First-principles data

formula	system	functional	remark	adsorption energy (negative if bound) [eV]
Al(N(CH3)2)3 adsorbed on Al-terminated RuAl(100) precovered with 5.0 Cl per nm²	surface cell area 1.61 nm²	rev-vdW-DF2	this method missed its lab check on clean surfaces	-3.42
SiCl4 on NiSi(111) (Ni/Si termination) precovered by 1,4-diisopropyl-1,4-diazabutadiene at 0.6 per nm²	1.54 nm² cell, iPr-dad: 1,4-diisopropyl-1,4-diazabutadiene	optB88-vdW//rev-vdW-DF2	the same calculation in rev-vdW-DF2 missed its lab check on clean surfaces	-0.66